DFT results

DFT (r2SCAN) run on amorphous In-Zn-O with In:Zn = 1:2, Zn atom (bonded to 4 O; 3.30 Å from the defect) at an O vacancy holding one H (charge +1; as H on metal; the missing O was bonded to 3 In and 2 Zn; nearest metals Zn at 1.9 Å, In at 2.1 Å, In at 2.5 Å, In at 2.7 Å and Zn at 2.7 Å) (remark: not checked against measurements; a learned potential made the glass; without the cell's charged background, about 0.2 eV higher per unit of positive charge; with the core hole its sign may differ) finished: initial-state ΔBE(Zn 1s) vs. the Zn mean in the defect-free film = 0.17 eV, defect-induced initial-state shift in the Zn 1s binding energy of the same atom = 0.11 eV
DFT (r2SCAN) run on ditantalum silicide (Ta2Si) (No. 140), freestanding [001]-oriented nanowire, 0.85 nm in diameter,, Ta12Si6 per period, 18 atoms in total (remark: magnetic here, unlike the bulk, perhaps spuriously; functionals differ widely on its moments) finished: largest local magnetic moment on any atom = 0.34 Bohr magnetons, minimum local magnetic moment (negative if antiparallel to the largest) = -0.13 Bohr magnetons, signed sum of atomic magnetic moments in the 18-atom cell = 0.65 Bohr magnetons
rev-vdW-DF2 run on one substitutional scandium atom on the molybdenum sublattice 2.4 Å below the hexagonal MoSi2(10-11) surface terminated by silicon finished: height of Sc relative to the top atomic plane of the clean surface = -2.03 Å, off-center displacement of Sc = 0.35 Å, Sc–Si NN distance = 2.64 Å, Sc–Mo NN distance = 2.99 Å, Bader net atomic charge Q(Sc) = 1.28 e, maximal displacement magnitude among host atoms = 0.87 Å
hybrid DFT (HSE06) run on hafnium dioxide (HfO2) (No. 29), N_{O}–Si_{Hf} center, charge 0, spin 1/2, on the O site with 3 Hf at a mean 2.10 Å, about C1 symmetry, nucleus: N with 1 Si at 1.83 Å and 2 Hf at 2.24 to 2.29 Å, part of the defect and with the most spin (remark: this charge is never the stable one; the electron may be partly the host's own) finished: atomic p spin population ρ_p (PAW sphere) = 0.541 electrons
HSE06 (partly with r²SCAN force constants) + T-matrix and Boltzmann transport run on monoclinic gallia, Br_{O} center, O site (CN = 3, two octahedral Ga neighbors), defect charge +1, defect density 1e20 cm^-3, 300 K, single-mode relaxation time approximation, carrier scattering of phonons excluded (remark: the same calculation in r2SCAN missed its lab check on dopants that give free carriers; the defect's scattering is probably a little low) finished: frequency below which phonons carry 50% of the heat = 2.1 THz, phonon mean free path at 50% cumulative thermal conductivity = 73 nm
DFT (r2SCAN) run on amorphous In-Ga-Zn oxide (In:Ga:Zn = 1:4:1), In atom (bonded to 6 O; 3.46 Å from the defect) at interstitial H (charge -1; as a hydroxyl; nearest metals Ga at 2.3 Å, Ga at 2.5 Å, Ga at 2.5 Å, Ga at 2.9 Å and In at 3.3 Å) (remark: such values missed their lab check, which had only other elements; a learned potential made the glass; metals trap two of the electrons, and in HSE06 such forms are almost never as stable as charge +1; includes a lasting rearrangement of the glass) finished: C_Q(¹¹⁵In) = 109 MHz, asymmetry parameter η of the electric field gradient tensor = 0.80
LC-ωPBE-D3(BJ)/SMD//B3LYP-D4 run on Ti–O bond cleavage in Ti(OH)3-OTi(OH)3 (a cluster model of TiO2) by F⁻ in aqueous solution, with 6 extra explicit water molecules and 1 M etchant, route where the new group first attaches to the metal (remark: this method missed its lab check; the metal has fewer neighbors than in many solids, so may react far more easily than its film; the metal may hold too few waters; ωB97M-V's barriers on metals are below measured ones; forms with a further bridge, which can be much lower, were left out) finished: Gibbs free energy barrier at 25 °C (largest rise from the reactants or any preceding minimum) = 38.3 kJ/mol, per-bond log10 TST rate (rate in s⁻¹) for 1 M etchant at T = 25 °C = 6.1
r²SCAN with HSE06 band edges run on zinc(II) oxide (ZnO), C_{O} center, best-case growth conditions for incorporation, μ_C = 0 eV and μ_O = -3.28 eV with the elemental standard states as zero (remark: an unsure finite-size correction; not checked against measurements) finished: formation energy at the VBM for charge state +6 = -1.23 eV
hybrid DFT (HSE06) run on gallium dangling bond back-bonded to three N atoms with an H atom added, near the interface of SiO2 on GaN(1-100), 0.6 Å from interface 1 on the GaN side (remark: one site in one model; a lower structure may be missing; the passivant doesn't stay bonded at the defect; the defect moves or rebonds away from this site; its depth differs with its charge; not checked against measurements) finished: E_b(H) at constant q = +1 (vs. free H atom, E_b > 0 means bound) = 1.74 eV
HSE06 ΔSCF on r²SCAN+rVV10 geometries run on hydroxylated bixbyite Y2O3(111), with 3.1 bridging OH per nm², N atom (in C6H18N3Ti; bonded to 2 C and Ti, and to Y of the surface; one of 2 alike) of the adsorbed product of the step O-H* + Ti(NMe2)4 → O-Ti(NMe2)3* + HNMe2, coverage 0.52 per nm² (remark: its lab check passed, but had no case like this; the product may have lower forms) finished: N 1s BE (vs. E_vac of the adsorbate-free surface, one-point calibration to experiment) = 402.31 eV
r²SCAN+rVV10 run on β-Si3N4(0001) (NH2: 6.0 nm⁻², NH: 6.0 nm⁻²), band of the wag of NH2 bonded to Hf (2 modes per cell) at the reacting site before the step N-H* + N-Hf(NH2)3* → (N)2Hf(NH2)2* + NH3 (earlier: HfCl4 binds at N-H and loses Cl as HCl, then NH3 replaces the grafted group's Cl with NH2, releasing HCl (three times)), lateral cell size 1.5 nm² (remark: less sure, as it couples to atoms that were held) finished: contribution of the assigned motion to the band = 44 %
hybrid DFT (HSE06) run on 4H-silicon carbide (No. 186), Pt_{Si} center, 4H polytype, charge 0, spin 1, on the hexagonal site of Si, about Cs symmetry, nucleus: Si with 4 C at 1.85 to 1.89 Å, 3.13 Å from the atom with the most spin, mean of 2 alike (remark: the ground state is unsure; the isotropic part lacks core polarization) finished: A_iso(²⁹Si) = -8.87 MHz, anisotropic part b of the silicon-29 hyperfine interaction (where A∥ = a + 2b) = -0.70 MHz